Relaxed structures from a DFT study of Mg on Si's site at the threading edge (a-type) dislocation in SiC (P63mc)

They can include metastable forms and reference structures, such as a clean host or a free molecule. Learned potentials proposed many of the starting structures, and made any amorphous part.

The host after the guest has left (240 C and 240 Si atoms), relaxed in r2SCAN:
480
Lattice="13.9724 -16.1839 0.0157 16.7774 16.1839 -0.0009 0 0 10.0766" pbc="T T T"
Si 14.818 -13.958 0.017
Si 13.484 -11.261 0.016
Si 16.612 -11.298 0.014
Si 10.417 -11.238 0.019
Si 8.994 -8.576 0.013
Si 12.034 -8.588 0.011
Si 7.484 -5.978 0.009
Si 10.502 -5.94 0.008
Si 3.01 -3.271 0.01
Si 8.903 -3.332 0.009
Si 24.573 -3.045 0.024
Si 26.502 -0.403 0.03
Si 29.6 -0.438 0.021
Si 4.052 2.113 0.014
Si 7.647 2.102 0.022
Si 25.46 2.311 0.028
Si 28.493 2.258 0.021
Si 22.555 2.514 0.012
Si 24.181 5.047 0.018
Si 21.183 5.187 0.015
Si 19.651 7.723 0.006
Si 22.726 7.679 0.009
Si 21.201 10.243 0.006
Si 18.173 10.343 0.004
Si 12.045 10.412 0
Si 15.135 10.396 0.001
Si 16.814 13.047 0.006
Si 13.749 13.081 0.007
Si 21.311 -2.852 0.07
Si 4.807 -0.772 0.08
Si 7.112 -0.801 0.112
Si 23.295 -0.314 0.127
C 18.705 -0.086 1.776
C 16.807 2.427 1.835
C 19.693 2.594 1.838
C 14.849 -13.963 1.907
C 10.426 -11.252 1.902
C 13.496 -11.273 1.905
C 16.629 -11.308 1.911
C 8.992 -8.603 1.892
C 12.036 -8.606 1.898
C 15.115 -8.587 1.903
C 18.232 -8.561 1.907
C 21.33 -8.532 1.91
C 7.482 -6.014 1.88
C 10.5 -5.967 1.89
C 13.527 -5.905 1.895
C 16.614 -5.845 1.896
C 19.754 -5.724 1.91
C 22.894 -5.741 1.909
C 5.958 -3.475 1.852
C 8.905 -3.367 1.885
C 3.025 -3.265 1.892
C 11.847 -3.225 1.893
C 14.878 -3.165 1.889
C 18.009 -3.059 1.888
C 24.621 -3.071 1.918
C 7.294 -0.759 1.937
C 4.677 -0.682 1.929
C 1.841 -0.491 1.88
C 10.025 -0.543 1.882
C 12.95 -0.453 1.878
C 15.927 -0.384 1.861
C 26.553 -0.41 1.914
C 29.601 -0.441 1.907
C 4.109 2.1 1.9
C 7.503 2.06 1.903
C 10.767 2.218 1.887
C 13.862 2.304 1.868
C 25.492 2.307 1.905
C 28.519 2.253 1.906
C 22.566 2.442 1.888
C 5.819 4.821 1.894
C 8.973 4.893 1.899
C 12.094 4.981 1.885
C 24.182 5.01 1.896
C 15.143 5.05 1.871
C 18.144 5.12 1.87
C 21.179 5.125 1.887
C 22.722 7.642 1.884
C 10.465 7.681 1.892
C 13.558 7.706 1.885
C 16.607 7.724 1.881
C 19.651 7.689 1.882
C 21.201 10.213 1.879
C 18.179 10.33 1.886
C 12.055 10.392 1.893
C 15.138 10.381 1.889
C 16.822 13.033 1.893
C 13.769 13.065 1.898
C 21.367 -2.896 2.003
C 23.439 -0.323 2.043
Si 13.217 -14.857 2.537
Si 11.922 -12.159 2.536
Si 15.02 -12.18 2.53
Si 10.498 -9.493 2.533
Si 13.565 -9.492 2.531
Si 16.67 -9.49 2.528
Si 19.788 -9.502 2.526
Si 8.997 -6.866 2.528
Si 5.947 -6.825 2.527
Si 12.028 -6.838 2.527
Si 15.092 -6.784 2.525
Si 18.211 -6.71 2.526
Si 21.322 -6.668 2.53
Si 4.451 -4.252 2.519
Si 7.454 -4.298 2.518
Si 10.419 -4.215 2.522
Si 13.407 -4.118 2.52
Si 16.502 -4.036 2.517
Si 26.14 -4.004 2.54
Si 22.955 -3.909 2.541
Si 19.718 -3.843 2.544
Si 5.977 -1.774 2.513
Si 8.725 -1.621 2.52
Si 3.194 -1.504 2.538
Si 11.56 -1.438 2.515
Si 14.53 -1.374 2.503
Si 17.575 -1.286 2.49
Si 28.019 -1.344 2.542
Si 5.716 0.976 2.472
Si 9.28 1.178 2.502
Si 2.376 1.257 2.51
Si 12.427 1.323 2.503
Si 15.449 1.397 2.493
Si 26.932 1.359 2.543
Si 18.33 1.59 2.471
Si 4.211 3.918 2.504
Si 7.418 3.899 2.5
Si 10.587 4.023 2.506
Si 13.672 4.095 2.504
Si 25.649 4.071 2.538
Si 16.678 4.177 2.497
Si 22.642 4.193 2.539
Si 19.663 4.293 2.517
Si 8.926 6.73 2.515
Si 12.03 6.784 2.514
Si 15.093 6.818 2.513
Si 18.122 6.848 2.518
Si 21.18 6.84 2.529
Si 24.226 6.75 2.531
Si 19.666 9.413 2.524
Si 10.476 9.504 2.518
Si 13.585 9.489 2.519
Si 16.639 9.475 2.521
Si 15.261 12.149 2.524
Si 18.271 12.079 2.525
Si 17.072 14.807 2.523
Si 24.941 -1.296 2.552
Si 23.939 1.444 2.559
Si 21.046 1.709 2.614
Si 21.911 -1.136 3.323
C 20.67 0.206 3.798
C 5.96 -1.863 4.33
C 13.269 -14.862 4.437
C 11.945 -12.166 4.432
C 15.038 -12.184 4.43
C 10.508 -9.499 4.424
C 13.574 -9.498 4.427
C 16.675 -9.494 4.431
C 19.791 -9.516 4.436
C 8.999 -6.879 4.411
C 5.944 -6.835 4.407
C 12.028 -6.85 4.419
C 15.089 -6.789 4.425
C 18.208 -6.723 4.434
C 21.327 -6.679 4.44
C 4.445 -4.281 4.391
C 7.455 -4.329 4.394
C 10.415 -4.243 4.405
C 13.387 -4.133 4.415
C 16.486 -4.036 4.422
C 26.171 -4.018 4.443
C 19.693 -3.874 4.445
C 8.756 -1.701 4.4
C 3.24 -1.526 4.412
C 11.527 -1.466 4.41
C 14.507 -1.394 4.398
C 28.09 -1.357 4.437
C 17.602 -1.276 4.367
C 25.06 -1.324 4.442
C 5.658 1.058 4.418
C 9.256 1.177 4.419
C 2.414 1.261 4.422
C 12.38 1.31 4.408
C 15.41 1.378 4.393
C 26.99 1.35 4.439
C 24.023 1.466 4.439
C 18.309 1.604 4.366
C 21.115 1.608 4.433
C 4.214 3.927 4.414
C 7.41 3.871 4.414
C 10.575 4.01 4.41
C 13.657 4.078 4.404
C 25.672 4.07 4.433
C 16.669 4.166 4.394
C 22.651 4.174 4.42
C 19.666 4.285 4.396
C 8.921 6.713 4.418
C 24.229 6.742 4.417
C 12.029 6.77 4.414
C 15.092 6.808 4.407
C 18.121 6.84 4.402
C 21.18 6.833 4.406
C 19.665 9.402 4.402
C 10.486 9.484 4.425
C 13.596 9.479 4.417
C 16.647 9.467 4.408
C 15.289 12.138 4.416
C 18.29 12.068 4.405
C 17.129 14.79 4.418
C 23.001 -3.949 4.453
Si 18.951 -0.079 4.826
Si 16.636 -11.312 5.044
Si 12.041 -8.612 5.05
Si 15.118 -8.591 5.046
Si 18.232 -8.573 5.047
Si 21.332 -8.546 5.048
Si 7.479 -6.032 5.047
Si 10.495 -5.983 5.046
Si 13.518 -5.913 5.043
Si 16.607 -5.845 5.043
Si 19.748 -5.748 5.049
Si 5.955 -3.521 5.049
Si 8.896 -3.423 5.049
Si 3.051 -3.28 5.039
Si 11.82 -3.241 5.039
Si 14.847 -3.17 5.033
Si 17.984 -3.044 5.035
Si 21.39 -3.026 5.011
Si 4.796 -0.699 5.005
Si 12.905 -0.47 5.035
Si 15.92 -0.395 5.01
Si 23.667 -0.279 5.024
Si 7.495 2.018 5.037
Si 4.11 2.114 5.025
Si 10.747 2.209 5.032
Si 13.839 2.284 5.026
Si 16.801 2.406 5.027
Si 5.819 4.809 5.032
Si 8.966 4.868 5.025
Si 12.089 4.964 5.028
Si 15.139 5.034 5.028
Si 18.14 5.106 5.036
Si 21.177 5.113 5.043
Si 22.718 7.633 5.048
Si 10.469 7.662 5.034
Si 13.562 7.694 5.035
Si 16.61 7.714 5.037
Si 19.65 7.681 5.041
Si 21.198 10.199 5.044
Si 18.189 10.322 5.039
Si 12.072 10.379 5.042
Si 15.154 10.372 5.04
Si 16.857 13.023 5.042
Si 13.81 13.058 5.043
Si 14.883 -13.968 5.055
Si 10.447 -11.255 5.059
Si 13.514 -11.279 5.052
Si 8.996 -8.611 5.051
Si 22.914 -5.768 5.059
Si 24.669 -3.083 5.072
Si 7.273 -1.023 5.099
Si 9.963 -0.562 5.06
Si 1.923 -0.501 5.063
Si 29.675 -0.45 5.064
Si 26.646 -0.419 5.072
Si 28.564 2.245 5.062
Si 25.554 2.313 5.077
Si 22.612 2.431 5.076
Si 19.695 2.577 5.053
Si 24.192 5.005 5.058
C 18.987 -0.293 6.767
C 14.87 -13.963 6.949
C 13.506 -11.267 6.942
C 16.629 -11.303 6.94
C 10.441 -11.246 6.944
C 9.003 -8.582 6.931
C 12.04 -8.596 6.937
C 15.116 -8.582 6.939
C 18.235 -8.57 6.946
C 21.332 -8.541 6.947
C 7.484 -6 6.921
C 10.494 -5.948 6.928
C 13.521 -5.895 6.933
C 16.614 -5.841 6.939
C 19.754 -5.733 6.95
C 5.954 -3.498 6.91
C 8.87 -3.351 6.915
C 3.042 -3.278 6.908
C 11.814 -3.218 6.923
C 14.86 -3.16 6.925
C 18.002 -3.056 6.931
C 21.321 -2.839 6.922
C 5.135 -0.782 6.878
C 6.774 -0.807 6.89
C 2.041 -0.506 6.944
C 9.805 -0.547 6.937
C 12.87 -0.463 6.921
C 15.915 -0.409 6.894
C 23.553 -0.337 6.906
C 4.109 2.118 6.929
C 7.583 2.093 6.935
C 10.791 2.232 6.927
C 13.87 2.298 6.915
C 16.862 2.376 6.906
C 22.636 2.54 6.93
C 19.738 2.595 6.908
C 5.83 4.802 6.933
C 8.992 4.905 6.921
C 12.105 4.989 6.92
C 15.16 5.04 6.915
C 24.205 5.05 6.936
C 18.154 5.125 6.913
C 21.182 5.172 6.91
C 10.467 7.688 6.93
C 13.564 7.71 6.925
C 16.611 7.731 6.919
C 19.647 7.711 6.916
C 22.724 7.669 6.923
C 21.197 10.223 6.917
C 18.183 10.339 6.919
C 12.055 10.401 6.936
C 15.146 10.389 6.927
C 16.85 13.036 6.925
C 13.784 13.071 6.932
C 22.881 -5.728 6.961
C 24.605 -3.059 6.965
C 26.609 -0.413 6.962
C 29.686 -0.446 6.952
C 25.526 2.304 6.961
C 28.548 2.252 6.951
Si 4.581 -2.491 7.549
Si 16.33 -2.189 7.545
Si 19.515 -2.036 7.513
Si 14.298 0.518 7.544
Si 17.32 0.597 7.489
Si 20.119 0.896 7.518
Si 12.275 3.197 7.549
Si 15.314 3.261 7.545
Si 16.524 -13.106 7.574
Si 13.361 -13.045 7.578
Si 11.991 -10.366 7.574
Si 15.084 -10.385 7.57
Si 18.229 -10.425 7.569
Si 8.963 -10.316 7.577
Si 7.488 -7.714 7.569
Si 10.52 -7.704 7.569
Si 13.567 -7.686 7.567
Si 16.662 -7.663 7.565
Si 19.776 -7.604 7.57
Si 22.874 -7.582 7.575
Si 5.957 -5.182 7.567
Si 8.962 -5.096 7.57
Si 11.966 -5.002 7.562
Si 15.022 -4.958 7.559
Si 18.133 -4.873 7.558
Si 24.491 -4.86 7.579
Si 21.311 -4.756 7.575
Si 7.343 -2.545 7.571
Si 10.246 -2.328 7.562
Si 13.256 -2.252 7.554
Si 26.263 -2.188 7.584
Si 23.074 -2.072 7.576
Si 3.761 0.344 7.57
Si 8.089 0.34 7.585
Si 0.567 0.45 7.568
Si 11.233 0.455 7.561
Si 25.162 0.539 7.599
Si 28.219 0.485 7.588
Si 22.334 0.84 7.572
Si 5.839 2.931 7.57
Si 9.123 3.096 7.554
Si 27.08 3.176 7.588
Si 24.132 3.324 7.588
Si 18.242 3.395 7.556
Si 21.195 3.48 7.565
Si 7.387 5.78 7.553
Si 10.517 5.867 7.552
Si 13.61 5.923 7.551
Si 16.637 5.98 7.554
Si 19.657 5.995 7.562
Si 22.714 5.956 7.572
Si 21.188 8.511 7.564
Si 12.019 8.602 7.557
Si 15.096 8.618 7.557
Si 18.141 8.596 7.558
Si 19.729 11.161 7.56
Si 13.635 11.29 7.561
Si 16.705 11.266 7.559
Si 18.427 13.905 7.56
Si 15.385 13.964 7.562
C 7.49 -7.699 9.449
C 5.961 -5.151 9.438
C 4.523 -2.477 9.432
C 7.4 -2.503 9.437
C 16.377 -2.177 9.449
C 3.569 0.372 9.439
C 8.283 0.379 9.441
C 11.338 0.479 9.442
C 14.38 0.537 9.433
C 17.428 0.617 9.383
C 20.394 0.892 9.425
C 12.311 3.216 9.446
C 15.349 3.284 9.424
C 18.284 3.4 9.419
C 21.199 3.522 9.429
C 13.62 5.937 9.444
C 16.649 5.986 9.438
C 19.662 6.011 9.441
C 22.717 5.971 9.448
C 21.194 8.523 9.445
C 15.093 8.626 9.449
C 18.138 8.603 9.446
C 19.715 11.167 9.449
C 14.438 -15.721 9.467
C 16.494 -13.097 9.477
C 13.321 -13.036 9.472
C 11.975 -10.36 9.466
C 15.071 -10.378 9.471
C 18.228 -10.426 9.475
C 8.948 -10.314 9.46
C 10.52 -7.697 9.458
C 13.567 -7.677 9.464
C 16.664 -7.658 9.467
C 19.774 -7.592 9.475
C 22.873 -7.571 9.477
C 8.978 -5.078 9.452
C 11.981 -4.987 9.457
C 15.039 -4.947 9.458
C 18.145 -4.866 9.46
C 24.475 -4.85 9.478
C 21.308 -4.74 9.494
C 10.295 -2.304 9.451
C 13.304 -2.235 9.451
C 26.21 -2.182 9.482
C 23.016 -2.076 9.5
C 19.562 -2.038 9.462
C 25.013 0.543 9.506
C 28.129 0.493 9.476
C 22.024 0.834 9.46
C 5.843 2.891 9.468
C 9.154 3.114 9.461
C 27.035 3.184 9.472
C 24.088 3.317 9.461
C 7.387 5.784 9.46
C 10.526 5.881 9.455
C 12.016 8.613 9.455
C 13.616 11.3 9.457
C 16.688 11.276 9.453
C 18.375 13.917 9.451
C 15.335 13.972 9.457
Si 16.912 2.387 10.035
Si 15.112 -8.575 10.085
Si 18.232 -8.564 10.085
Si 21.33 -8.532 10.088
Si 13.531 -5.883 10.081
Si 16.622 -5.831 10.077
Si 19.75 -5.727 10.087
Si 22.878 -5.721 10.089
Si 5.954 -3.434 10.067
Si 11.85 -3.198 10.081
Si 14.894 -3.142 10.073
Si 18.033 -3.042 10.066
Si 1.908 -0.494 10.074
Si 9.944 -0.521 10.08
Si 12.956 -0.442 10.07
Si 16.008 -0.377 10.05
Si 19.115 -0.247 10.075
Si 10.844 2.246 10.072
Si 13.924 2.314 10.059
Si 19.801 2.57 10.056
Si 5.829 4.802 10.072
Si 9.006 4.919 10.075
Si 12.124 5.002 10.069
Si 15.176 5.052 10.063
Si 18.175 5.125 10.072
Si 10.472 7.698 10.073
Si 13.567 7.719 10.072
Si 16.615 7.734 10.075

The defect in the perfect supercell (240 C, 1 Mg and 239 Si atoms, net moment 2 μB), relaxed in r2SCAN:
480
Lattice="15.3883 -15.992 0 15.3883 15.992 0 0 0 10.0766" pbc="T T T"
Si 16.929 -13.344 0.021
Si 12.309 -10.661 -0.001
Si 7.694 -7.998 0
Si 10.771 -7.996 -0.001
Si 13.848 -7.994 -0.001
Si 20.006 -7.993 0
Si 6.157 -5.334 0
Si 9.233 -5.331 0
Si 12.31 -5.33 -0.001
Si 15.388 -5.329 -0.001
Si 18.466 -5.329 -0.001
Si 21.544 -5.329 -0.001
Si 7.696 -2.666 0
Si 10.773 -2.665 0
Si 13.85 -2.665 -0.001
Si 16.927 -2.665 -0.001
Si 20.005 -2.665 -0.001
Si 0.017 0.009 0.017
Si 3.064 0.009 0.024
Si 6.158 0 -0.001
Si 9.236 0 0.001
Si 12.313 0 0
Si 15.389 0 -0.001
Si 18.466 0 -0.001
Si 21.542 0 -0.001
Si 4.617 2.666 0
Si 7.696 2.666 0.001
Si 10.774 2.665 0
Si 13.85 2.665 0
Si 16.927 2.665 -0.001
Si 20.004 2.665 -0.001
Si 23.081 2.665 -0.001
Si 26.159 2.666 -0.001
Si 6.157 5.332 0.001
Si 9.234 5.331 0
Si 12.311 5.33 0
Si 15.389 5.33 0
Si 18.466 5.33 0
Si 21.543 5.33 -0.001
Si 24.62 5.33 -0.001
Si 7.695 7.997 0
Si 10.772 7.995 -0.001
Si 13.85 7.994 -0.001
Si 16.927 7.994 0
Si 20.005 7.994 0
Si 15.388 10.659 0
Si 18.466 10.659 0
C 13.848 -13.326 1.885
C 16.927 -13.305 1.912
C 12.31 -10.661 1.888
C 15.384 -10.654 1.884
C 18.47 -10.654 1.885
C 7.695 -7.998 1.888
C 10.772 -7.996 1.888
C 13.848 -7.993 1.888
C 16.927 -7.993 1.887
C 20.006 -7.992 1.888
C 6.157 -5.334 1.888
C 9.234 -5.332 1.888
C 12.311 -5.329 1.888
C 15.388 -5.329 1.888
C 18.466 -5.329 1.888
C 21.544 -5.329 1.888
C 24.62 -5.331 1.887
C 4.621 -2.673 1.886
C 7.697 -2.667 1.888
C 10.773 -2.665 1.888
C 13.85 -2.665 1.888
C 16.927 -2.664 1.888
C 20.004 -2.665 1.888
C 23.081 -2.665 1.887
C 26.158 -2.667 1.886
C 3.098 -0.012 1.914
C 6.164 -0.001 1.887
C 9.237 0 1.889
C 12.313 0 1.888
C 15.389 0 1.888
C 18.465 0 1.888
C 21.542 0 1.888
C 24.618 0 1.887
C 27.691 0 1.882
C 30.759 -0.01 1.909
C 4.618 2.666 1.888
C 7.696 2.665 1.89
C 10.773 2.665 1.889
C 13.85 2.665 1.888
C 16.927 2.665 1.888
C 20.004 2.665 1.888
C 23.081 2.665 1.888
C 26.159 2.665 1.888
C 6.156 5.332 1.889
C 9.233 5.33 1.889
C 12.311 5.33 1.888
C 15.388 5.33 1.888
C 18.466 5.33 1.888
C 21.543 5.33 1.888
C 24.621 5.33 1.888
C 7.694 7.996 1.888
C 10.771 7.994 1.888
C 13.849 7.994 1.888
C 16.927 7.995 1.889
C 20.005 7.994 1.889
C 12.309 10.658 1.887
C 15.388 10.659 1.888
C 18.466 10.659 1.889
C 13.846 13.319 1.882
C 16.927 13.324 1.887
Si 15.387 -14.215 2.517
Si 13.85 -11.55 2.517
Si 16.927 -11.535 2.514
Si 9.233 -8.886 2.519
Si 12.31 -8.884 2.519
Si 15.387 -8.88 2.517
Si 18.467 -8.88 2.517
Si 21.544 -8.883 2.519
Si 7.696 -6.222 2.519
Si 10.773 -6.219 2.519
Si 13.849 -6.217 2.519
Si 16.927 -6.217 2.518
Si 20.005 -6.217 2.519
Si 23.082 -6.219 2.519
Si 6.159 -3.558 2.518
Si 9.235 -3.555 2.519
Si 12.312 -3.553 2.519
Si 15.389 -3.553 2.519
Si 18.466 -3.553 2.519
Si 21.543 -3.553 2.518
Si 24.62 -3.554 2.518
Si 1.538 -0.889 2.517
Si 4.63 -0.897 2.516
Si 7.699 -0.889 2.518
Si 10.775 -0.889 2.519
Si 13.851 -0.888 2.519
Si 16.927 -0.888 2.519
Si 20.004 -0.888 2.519
Si 23.08 -0.888 2.518
Si 26.156 -0.889 2.516
Si 29.225 -0.896 2.512
Si 3.078 1.777 2.518
Si 6.156 1.776 2.519
Si 9.235 1.777 2.52
Si 12.312 1.777 2.52
Si 15.389 1.777 2.519
Si 18.466 1.777 2.519
Si 21.543 1.777 2.519
Si 24.62 1.777 2.518
Si 27.699 1.776 2.516
Si 4.616 4.443 2.518
Si 7.695 4.442 2.52
Si 10.772 4.442 2.52
Si 13.85 4.442 2.519
Si 16.927 4.442 2.519
Si 20.005 4.442 2.519
Si 23.082 4.442 2.519
Si 26.16 4.442 2.519
Si 9.233 7.107 2.519
Si 12.311 7.107 2.519
Si 15.388 7.107 2.519
Si 18.466 7.107 2.519
Si 21.544 7.106 2.519
Si 10.771 9.771 2.518
Si 13.849 9.772 2.519
Si 16.927 9.772 2.519
Si 20.005 9.771 2.519
Si 12.308 12.435 2.516
Si 15.387 12.438 2.517
Si 18.466 12.437 2.518
C 15.384 -14.214 4.41
C 13.85 -11.548 4.413
C 16.927 -11.519 4.397
C 9.234 -8.885 4.414
C 12.31 -8.883 4.413
C 15.386 -8.876 4.412
C 18.468 -8.877 4.412
C 21.544 -8.883 4.414
C 7.697 -6.222 4.414
C 10.773 -6.219 4.414
C 13.849 -6.216 4.413
C 16.927 -6.216 4.413
C 20.005 -6.216 4.413
C 23.081 -6.219 4.413
C 6.161 -3.56 4.413
C 9.236 -3.555 4.414
C 12.312 -3.553 4.414
C 15.389 -3.552 4.413
C 18.466 -3.552 4.413
C 21.543 -3.553 4.413
C 24.618 -3.555 4.412
C 1.537 -0.893 4.411
C 4.643 -0.904 4.401
C 7.702 -0.891 4.413
C 10.775 -0.889 4.414
C 13.851 -0.888 4.414
C 16.927 -0.888 4.413
C 20.003 -0.888 4.413
C 23.079 -0.889 4.413
C 26.152 -0.89 4.411
C 29.21 -0.904 4.393
C 3.08 1.779 4.412
C 6.157 1.775 4.415
C 9.235 1.777 4.415
C 12.312 1.777 4.414
C 15.389 1.777 4.414
C 18.466 1.777 4.414
C 21.543 1.777 4.413
C 24.619 1.777 4.413
C 27.697 1.775 4.412
C 4.616 4.443 4.415
C 7.694 4.442 4.415
C 10.772 4.442 4.414
C 13.85 4.442 4.414
C 16.927 4.442 4.414
C 20.005 4.442 4.414
C 23.082 4.442 4.414
C 26.16 4.442 4.413
C 9.232 7.106 4.414
C 12.31 7.106 4.414
C 15.388 7.107 4.414
C 18.466 7.107 4.414
C 21.544 7.106 4.414
C 10.769 9.77 4.413
C 13.849 9.771 4.414
C 16.927 9.772 4.414
C 20.006 9.771 4.414
C 12.305 12.432 4.411
C 15.387 12.437 4.413
C 18.468 12.437 4.414
Si 13.849 -13.327 5.037
Si 16.924 -13.309 5.004
Si 12.31 -10.661 5.037
Si 15.385 -10.653 5.036
Si 18.468 -10.653 5.037
Si 7.695 -7.998 5.038
Si 10.772 -7.996 5.037
Si 13.847 -7.992 5.037
Si 16.927 -7.992 5.037
Si 20.007 -7.992 5.037
Si 6.158 -5.336 5.037
Si 9.234 -5.332 5.038
Si 12.311 -5.329 5.037
Si 15.388 -5.329 5.037
Si 18.466 -5.328 5.037
Si 21.544 -5.329 5.037
Si 24.62 -5.332 5.037
Si 4.622 -2.673 5.037
Si 7.698 -2.668 5.037
Si 10.774 -2.665 5.038
Si 13.85 -2.664 5.038
Si 16.927 -2.664 5.037
Si 20.004 -2.664 5.037
Si 23.081 -2.665 5.037
Si 26.157 -2.667 5.036
Si 3.09 -0.009 5.001
Si 6.164 -0.002 5.038
Si 9.238 0 5.038
Si 12.313 0 5.038
Si 15.389 0 5.038
Si 18.465 0.001 5.037
Si 21.541 0 5.037
Si 24.616 0 5.036
Si 27.691 -0.003 5.035
Si 30.757 -0.011 5.009
Si 4.617 2.665 5.039
Si 7.696 2.665 5.038
Si 10.773 2.665 5.038
Si 13.85 2.665 5.038
Si 16.927 2.665 5.038
Si 20.004 2.665 5.037
Si 23.081 2.665 5.037
Si 26.159 2.665 5.037
Si 6.156 5.332 5.038
Si 9.233 5.33 5.038
Si 12.311 5.33 5.038
Si 15.389 5.33 5.038
Si 18.466 5.33 5.038
Si 21.544 5.33 5.038
Si 24.621 5.33 5.037
Si 7.694 7.996 5.038
Si 10.771 7.994 5.037
Si 13.849 7.995 5.038
Si 16.927 7.995 5.038
Si 20.005 7.994 5.038
Si 12.308 10.657 5.037
Si 15.387 10.66 5.037
Si 18.466 10.659 5.038
Si 13.843 13.321 5.035
Si 16.927 13.325 5.038
C 16.927 -13.112 6.836
C 3.273 -0.113 6.837
C 30.601 -0.101 6.837
C 13.843 -13.323 6.926
C 12.307 -10.658 6.926
C 15.377 -10.634 6.925
C 18.477 -10.635 6.925
C 7.695 -7.999 6.926
C 10.771 -7.995 6.926
C 13.846 -7.987 6.926
C 16.927 -7.989 6.925
C 20.008 -7.987 6.926
C 6.161 -5.339 6.926
C 9.235 -5.332 6.926
C 12.31 -5.328 6.926
C 15.388 -5.328 6.926
C 18.466 -5.328 6.926
C 21.544 -5.328 6.926
C 24.62 -5.332 6.926
C 4.635 -2.689 6.926
C 7.7 -2.669 6.926
C 10.774 -2.665 6.926
C 13.85 -2.664 6.926
C 16.927 -2.664 6.926
C 20.004 -2.664 6.926
C 23.08 -2.665 6.925
C 26.154 -2.669 6.924
C 6.184 -0.005 6.926
C 9.242 -0.001 6.926
C 12.314 0 6.926
C 15.389 0 6.926
C 18.465 0 6.926
C 21.54 0 6.926
C 24.611 -0.001 6.925
C 27.67 -0.003 6.924
C 4.622 2.668 6.929
C 7.699 2.667 6.928
C 10.774 2.665 6.927
C 13.851 2.665 6.927
C 16.927 2.665 6.926
C 20.004 2.665 6.926
C 23.08 2.665 6.926
C 26.155 2.667 6.926
C 6.159 5.334 6.927
C 9.235 5.331 6.927
C 12.311 5.33 6.927
C 15.389 5.329 6.926
C 18.466 5.329 6.926
C 21.543 5.33 6.926
C 24.62 5.331 6.926
C 7.695 7.997 6.926
C 10.771 7.993 6.926
C 13.849 7.993 6.926
C 16.927 7.993 6.926
C 20.005 7.993 6.927
C 12.305 10.653 6.925
C 15.388 10.656 6.926
C 18.466 10.656 6.927
C 13.833 13.304 6.924
C 16.927 13.319 6.927
Si 12.305 -12.436 7.558
Si 15.372 -12.418 7.563
Si 18.481 -12.419 7.565
Si 10.769 -9.772 7.558
Si 13.838 -9.761 7.56
Si 16.927 -9.765 7.559
Si 20.016 -9.761 7.561
Si 9.233 -7.108 7.558
Si 12.307 -7.103 7.558
Si 15.387 -7.104 7.558
Si 18.467 -7.103 7.558
Si 21.547 -7.103 7.558
Si 4.621 -4.459 7.561
Si 7.697 -4.446 7.558
Si 10.772 -4.441 7.558
Si 13.849 -4.44 7.558
Si 16.927 -4.44 7.557
Si 20.005 -4.44 7.557
Si 23.082 -4.441 7.557
Si 26.158 -4.445 7.557
Si 3.086 -1.806 7.568
Si 6.163 -1.782 7.56
Si 9.237 -1.777 7.558
Si 12.312 -1.776 7.558
Si 15.389 -1.776 7.557
Si 18.466 -1.776 7.557
Si 21.542 -1.776 7.557
Si 24.618 -1.777 7.557
Si 27.693 -1.78 7.557
Mg 1.537 0.888 7.572
Si 4.646 0.895 7.569
Si 7.711 0.892 7.562
Si 10.778 0.889 7.559
Si 13.852 0.889 7.558
Si 16.927 0.889 7.558
Si 20.003 0.889 7.557
Si 23.077 0.889 7.557
Si 26.145 0.891 7.559
Si 29.217 0.888 7.559
Si 6.162 3.557 7.561
Si 9.236 3.555 7.559
Si 12.312 3.554 7.558
Si 15.389 3.553 7.558
Si 18.466 3.553 7.558
Si 21.542 3.553 7.557
Si 24.618 3.555 7.557
Si 7.697 6.221 7.558
Si 10.773 6.218 7.558
Si 13.85 6.217 7.558
Si 16.927 6.217 7.558
Si 20.005 6.217 7.558
Si 23.082 6.217 7.558
Si 9.233 8.884 7.558
Si 12.309 8.879 7.558
Si 15.388 8.88 7.558
Si 18.466 8.88 7.558
Si 21.545 8.878 7.558
Si 13.845 11.535 7.559
Si 16.926 11.543 7.559
Si 15.378 14.198 7.56
C 27.698 -1.778 9.45
C 12.308 -12.437 9.452
C 15.39 -12.437 9.454
C 18.467 -12.436 9.456
C 10.77 -9.772 9.452
C 13.846 -9.769 9.452
C 16.927 -9.77 9.452
C 20.009 -9.769 9.453
C 9.232 -7.108 9.452
C 12.309 -7.106 9.452
C 15.388 -7.106 9.452
C 18.467 -7.106 9.452
C 21.545 -7.105 9.452
C 4.618 -4.448 9.453
C 7.695 -4.444 9.453
C 10.772 -4.442 9.452
C 13.849 -4.441 9.452
C 16.927 -4.441 9.452
C 20.005 -4.441 9.452
C 23.083 -4.441 9.451
C 26.16 -4.443 9.451
C 3.08 -1.778 9.457
C 6.158 -1.778 9.453
C 9.235 -1.777 9.453
C 12.312 -1.776 9.452
C 15.389 -1.776 9.452
C 18.466 -1.776 9.452
C 21.543 -1.776 9.452
C 24.62 -1.777 9.451
C 4.62 0.887 9.457
C 7.7 0.889 9.454
C 10.775 0.889 9.453
C 13.851 0.889 9.452
C 16.927 0.888 9.452
C 20.004 0.889 9.452
C 23.08 0.889 9.451
C 26.156 0.889 9.451
C 29.239 0.887 9.451
C 6.159 3.555 9.454
C 9.235 3.554 9.453
C 12.312 3.553 9.453
C 15.389 3.553 9.452
C 18.466 3.553 9.452
C 21.543 3.553 9.452
C 24.619 3.554 9.452
C 7.696 6.22 9.453
C 10.773 6.218 9.452
C 13.85 6.218 9.452
C 16.927 6.218 9.452
C 20.005 6.218 9.452
C 23.082 6.218 9.452
C 9.234 8.884 9.452
C 12.31 8.882 9.452
C 15.388 8.882 9.452
C 18.466 8.882 9.453
C 21.544 8.882 9.453
C 13.849 11.545 9.451
C 16.927 11.546 9.453
C 15.388 14.215 9.452
C 1.546 0.889 9.617
Si 13.851 -13.328 10.072
Si 15.387 -10.661 10.073
Si 18.467 -10.66 10.074
Si 16.927 -7.994 10.075
Si 24.621 -5.331 10.075
Si 4.617 -2.667 10.075
Si 23.082 -2.665 10.075
Si 26.16 -2.666 10.074
Si 24.619 0 10.075
Si 27.699 0.001 10.071
Si 12.31 10.659 10.075
Si 13.85 13.326 10.072
Si 16.926 13.327 10.074
